Simulation summary

compound, symmetry, functional, result
RbAg(SO4)2, P-1, r²SCAN shifted to the HSE06 gap, long-wavelength refractive index 2.12; electronic contribution to the dielectric constant 4.48; 589 nm refractive index 2.72; long-wavelength birefringence 0.791; 589 nm birefringence 1.702; energy at which direct absorption first reaches 1 per micrometre 2.32 eV
Li3TaSeS3, R3m, r²SCAN+rVV10 shifted to the HSE06 gap, long-wavelength refractive index 1.95; electronic contribution to the dielectric constant 3.81; 589 nm refractive index 2.03; long-wavelength birefringence 0.046; 589 nm birefringence 0.062; νd 16
NH4OCN, P4/nmm, r²SCAN+rVV10 shifted to the HSE06 gap, long-wavelength refractive index 1.61; electronic contribution to the dielectric constant 2.60; 589 nm refractive index 1.63; long-wavelength birefringence 0.379; 589 nm birefringence 0.400; νd 53
Fr2Np2O7, C2/m, r²SCAN shifted to the HSE06 gap, long-wavelength refractive index 1.92; electronic contribution to the dielectric constant 3.69; 589 nm refractive index 1.97; long-wavelength birefringence 0.128; 589 nm birefringence 0.149; νd 24